Simulation summary

ordered W₀.₅Mo₀.₅SeS (#187), (101̄2) surface / r2SCAN+rVV10 (remark: may be polar) / surface energy: 1.28 J/m²
C₂Mo₃N₄PtTa₄ (#187) / PBEsol / calculated band gap: 0.00 eV
Au₂BaSe₄Sn (#89), (310) surface / r²SCAN / surface energy: 0.31 J/m²
YNiO3 (R-3) / r2SCAN+U / density: 6.18 g/cm³ / energy above competing phases: 44 meV/atom
KTi2N3 (Cmc21) / r²SCAN / volume: 14.6 Å³ per atom
Hf12Ti35Ru (Pm) / r²SCAN / volume: 18.5 Å³ per atom
Cu₃KO₄ (#223), (110) surface / r2SCAN+U+rVV10 / surface energy: 0.46 J/m²
Li₂ZrO₃ (lithium metazirconate) (#63), point defect Va_O / r2SCAN, against HSE06's band edges / defect's deepest level, from the nearer band edge: 0.80 eV
BaO₃Zn₂ (#36) / HSE06 / calculated least direct gap: 3.59 eV / calculated band gap with spin-orbit coupling: 3.58 eV
VSe (P63/mmc), no spin / r2SCAN+rVV10 / formation energy: -0.60 eV per atom
MgGa3SnP5 (C2221) / r²SCAN / magnetic moment: 0.00 μB per atom
Al₄C₄Zr (#164) / HSE06 / calculated least direct gap: 1.14 eV / calculated band gap with spin-orbit coupling: 0.27 eV